HSE06-D3//r2SCAN+rVV10 gives AlMe3 adsorbed on AlN(0001), with OH on three in four of the top Al atoms and H2O on the rest (coverage 1.00 per nm², intact) (remark: not checked against measurements; the slab has an unscreened polarization field; counts from the monomer, though the vapour can be largely dimers; the surface is metastable, as it has a lower form) an adsorption energy (negative if bound) of -1.39 eV.
optB88-vdW//rev-vdW-DF2 gives MoF6(ads) on Si-precovered Mo(110) with an Si areal density of 10.7 × 10^14 cm⁻² (surface cell area 1.12 nm²) (remark: the same calculation in rev-vdW-DF2 missed its lab check on clean surfaces; the surface itself rearranges) an adsorption energy (negative if bound) of -2.09 eV and a change in adsorption energy from the clean surface (positive if weaker) of 0.72 eV.
RPBE//rev-vdW-DF2 gives Rh(211) with adsorbed C6H6 (remark: the same calculation in rev-vdW-DF2 missed its lab check) an adsorption energy (negative if bound) of -0.98 eV and a formation energy (against CH4(g) and H2(g)) of 6.02 eV.
RPA+rSE@PBEsol//r2SCAN+rVV10 predicts that NH3 on Si(111) terminated by one CH3 group per surface Si atom (molecular adsorption, coverage 0.87 nm⁻²) (remark: not checked against measurements) has an adsorption energy (negative if bound) of -0.12 eV.
rev-vdW-DF2 gives GaCl3/c-TaN(100), clean surface, distorted (molecular adsorption, coverage 0.65 nm⁻²) (remark: the same calculation in r2SCAN+rVV10 missed its lab check; partly dissociated, with a bond stretched by over 18%; the thin slab distorts; counts from the monomer, though the vapour can be largely dimers; the surface is metastable, as it has a lower form; at best metastable, as a reacted form is lower in r2SCAN+rVV10) an adsorption energy (negative if bound) of -4.01 eV.
r2SCAN+rVV10//rev-vdW-DF2 gives HCl adsorbed on Al-terminated γ-TiAl(110) (remark: the same calculation in rev-vdW-DF2 missed its lab check; the slab's lower magnetic state isn't used) an adsorption energy (negative if bound) of -0.24 eV.
rev-vdW-DF2 predicts that CO(ads) on O-precovered Ir(111) with an O areal density of 9.7 × 10^14 cm⁻² (surface cell area 1.03 nm²) (remark: this method missed its lab check on clean surfaces; the layer rearranges into a higher form than its reference, and a lower one may exist; the search may have missed a lower arrangement of the layer) has an adsorption energy (negative if bound) of -1.54 eV and a change in adsorption energy from the clean surface (positive if weaker) of 0.64 eV.
RPBE-D3//r2SCAN+rVV10 predicts that HCl on partially silylated alpha-cristobalite SiO2(101) with 2.4 OSiMe3 and 2.4 OH per nm² (molecular adsorption, coverage 0.61 nm⁻²) (remark: not checked against measurements; distant slab atoms move, so it may depend on the cell's size; one of several forms of this termination) has an adsorption energy (negative if bound) of -0.41 eV.
HSE06-D3//r2SCAN+rVV10 gives AlHMe2 adsorbed on amorphous HfO2 with 6.7 OH per nm² (coverage 0.84 per nm², intact) (remark: not checked against measurements; one small patch, and a learned potential made the glass; counts from the monomer, though the vapour can be largely dimers) an adsorption energy (negative if bound) of -2.30 eV.
optB88-vdW//rev-vdW-DF2 gives RuCl3 adsorbed on Ru(0001) (remark: the same calculation in rev-vdW-DF2 missed its lab check; some starts fell apart, so it may be short-lived) an adsorption energy (negative if bound) of -5.16 eV and a formation energy (against Ru(s), HCl(g) and H2(g)) of -2.72 eV.
ωB97M-V//r2SCAN+rVV10 gives H2O2 adsorbed on hydroxylated hexagonal La2O3(0001), with 10.0 OH per nm² (coverage 0.83 per nm², intact) (remark: not checked against measurements; one of several forms of this termination; the surface is metastable, as it has a lower form) an adsorption energy (negative if bound) of -1.11 eV.
rev-vdW-DF2//r2SCAN+rVV10 gives SiF4/hydroxylated bixbyite Y2O3(111), bridging OH density 3.1 nm⁻² (molecular adsorption, coverage 0.52 nm⁻²) (remark: not checked against measurements) an adsorption energy (negative if bound) of -2.17 eV.
ωB97M-V//r2SCAN+rVV10 predicts that ZrCl4/hydroxylated bixbyite In2O3(111), bridging OH density 3.4 nm⁻² (molecular adsorption, coverage 0.56 nm⁻²) (remark: not checked against measurements; at best metastable, as a reacted form is lower in r2SCAN+rVV10; a bond of the surface opens) has an adsorption energy (negative if bound) of -3.23 eV.
rev-vdW-DF2//r2SCAN+rVV10 predicts that Hf(OiPr)4 adsorbed on hydroxylated α-Al2O3(0001), with 15.3 bridging OH per nm² (molecular adsorption, coverage 0.73 nm⁻²) (remark: not checked against measurements; counts from the monomer, though the vapour can be largely dimers) has an adsorption energy (negative if bound) of -1.92 eV.
rev-vdW-DF2 gives MoF6 adsorbed on bare RuO2(110) (coverage 0.85 per nm², intact) (remark: the same calculation in r2SCAN+rVV10 missed its lab check; at best metastable, as a reacted form is lower in r2SCAN+rVV10) an adsorption energy (negative if bound) of -1.67 eV.
r2SCAN+rVV10 gives ZrCp(NMe2)3 adsorbed on chlorinated rutile TiO2(110), with 2.6 terminal Cl and 2.6 bridging Cl per nm² (molecular adsorption, coverage 0.87 nm⁻²) (remark: not checked against measurements; the gap nearly closes, so it's sensitive to the cell and method; depends on the slab's thickness) an adsorption energy (negative if bound) of -1.37 eV.
RPBE//rev-vdW-DF2 gives atomic I adsorbed on Al-terminated θ-CuAl2(001) precovered with 8.2 Cl per nm² (surface cell area 1.46 nm²) (remark: the same calculation in rev-vdW-DF2 missed its lab check on clean surfaces; the surface itself rearranges; the layer rearranges into a higher form than its reference, and a lower one may exist) an adsorption energy (negative if bound) of -1.22 eV and a change in adsorption energy from the clean surface (positive if weaker) of 1.17 eV.
vdW-DF2 predicts that PH3(ads) on clean Pd(111) (molecular adsorption, coverage 0.95 nm⁻²) (remark: the same calculation in r2SCAN+rVV10 missed its lab check) has an adsorption energy (negative if bound) of -0.93 eV.
r2SCAN+rVV10//rev-vdW-DF2 gives Al(CH3)3 adsorbed on Al/Co-terminated CoAl(110) precovered with 14.3 Al per nm² (0.91 nm² cell) (remark: the same calculation in rev-vdW-DF2 missed its lab check on clean surfaces; an adsorbed state may be short-lived; it may split as it lands; the slab's lower magnetic state isn't used) an adsorption energy (negative if bound) of -1.51 eV and a change in adsorption energy from the clean surface (positive if weaker) of 0.19 eV.
ωB97M-V//r2SCAN+rVV10 predicts that C2H6 on unpassivated GaN(10-10) (molecular adsorption, coverage 1.01 nm⁻²) (remark: not checked against measurements) has an adsorption energy (negative if bound) of -0.44 eV.
rev-vdW-DF2//r2SCAN+rVV10 predicts that Cr(CO)6 adsorbed on Si0.5Ge0.5(100)-(2×1), with one H on each dimer atom (coverage 0.82 per nm², intact) (remark: not checked against measurements; one random arrangement of the alloy) has an adsorption energy (negative if bound) of -0.35 eV.
r2SCAN+rVV10//rev-vdW-DF2 predicts that CH3F* on Ni/Si-terminated NiSi(111) (remark: the same calculation in rev-vdW-DF2 missed its lab check) has an adsorption energy (negative if bound) of -0.28 eV and a formation energy (against CH4(g), HF(g) and H2(g)) of 0.92 eV.
optB88-vdW//rev-vdW-DF2 predicts that CH4* on Al/Ni-terminated NiAl(110) (remark: the same calculation in rev-vdW-DF2 missed its lab check) has an adsorption energy (negative if bound) of -0.15 eV.
rev-vdW-DF2//r2SCAN+rVV10 gives InMe3 adsorbed on amorphous Si2N2O with 1.7 NH2, 3.4 OH and 3.4 NH per nm² (molecular adsorption, coverage 0.85 nm⁻²) (remark: not checked against measurements; one small patch, and a learned potential made the glass; the surface is metastable, as it has a lower form) an adsorption energy (negative if bound) of -0.84 eV.